Ba₂Al₂Sn₅ (P4/mmm, no. 123); DFT-r2SCAN; real part of the dielectric constant at a wavelength of 633 nm: -16; imaginary permittivity ε″ at 633 nm: 23
SrAgSn₃ (Cmcm, no. 63); DFT-r2SCAN; Fermi-level density of states g(E_F) in the presence of SOC: 0.29 per eV per atom